DFT results

Ru2NiAl2 (I4mm), uniaxial ε_[001] = +2.4%, ε⊥ = 0 by PET-OMat-S (machine-learned potential) => strain energy 5.646 meV atom⁻¹, applied uniaxial stress (σ > 0 for tension) 5.658 GPa